First-principles data

Within DFT-PBEsol, Ga2AlPN2 (Imm2) is found to have a transverse elastic wave velocity in the polycrystal of 3.998 km s⁻¹ and a θD from elastic constants of 553.5 K.